When the surface reaction Al(CH3CH(CH2)CH3)F2(ads) → AlF2(ads) + CH3CH(CH2)CH3(ads) on CoAl(110), Al/Co-terminated is calculated with optB88-vdW//rev-vdW-DF2 (remark: the same calculation in rev-vdW-DF2 missed its lab check; an earlier saddle may be higher; no saddle was found on the path), the proposed-path barrier height above the adsorbed initial state is 0.29 eV and the highest energy on the proposed pathway, relative to the vapor-phase reactant is -1.72 eV. We ran rev-vdW-DF2 on Ir(CH3C(O)CC(CH3)O)* → Ir* + CH3C(O)CC(CH3)O* on Ir(211) (remark: this method missed its lab check; no saddle, and the path may rise further) and found that its proposed-path barrier height above the adsorbed initial state is 0.52 eV. When Ta(HF)(NH)F4(ads) → Ta(NH)F4(ads) + HF(ads) on ε-TaN(10-11) (N termination) is calculated with rev-vdW-DF2 (remark: this method missed its lab check; a bond is so stretched that an adsorbate may be little more than its pieces; freeing the products takes more than this barrier; no saddle was found on the path; a reactant or product has no intact minimum), the proposed-path barrier height above the adsorbed initial state is 0.03 eV. When P2_ad → 2 P_ad on Mo(110) is calculated with RPBE//rev-vdW-DF2 (remark: no saddle was found on the path), the proposed-path barrier height above the adsorbed initial state is 0.00 eV.